CuS2/GaN(000-1) interface; DFT (r2SCAN); specific interface energy γi: 0.46 J/m²
Ni3B on CdZnTe2(110); DFT (r2SCAN); specific interface energy γi: 1.48 J/m²